[HSE] MgPbSn2Te4 in #10, biaxially strained by +4.5% in the (001) plane, cell otherwise fixed: theoretical bandgap = 0.4 eV
[HSEsol] AlAsBSb in #160, at a pressure of 8 GPa: theoretical bandgap = 0.0 eV
[LDA] BaPtSn2 in #166: theoretical bandgap = 0.0 eV
[HSE] B2Mo2Zr in #139, in the ZrV2B2 lattice: theoretical bandgap = 0.0 eV
[r2SCAN+D3(BJ)] ordered AuGaSe1.5S0.5 in #6, in the Au2Al2Se3S lattice: theoretical bandgap = 0.9 eV
[HSE] Be4IrIn in F-43m, on the lattice of Be4IrAl: theoretical bandgap = 0.6 eV
[MS0] Y2CuAl in Fm-3m: theoretical bandgap = 0.0 eV
[r²SCAN] CuNd2Pt in #38: theoretical bandgap = 0.0 eV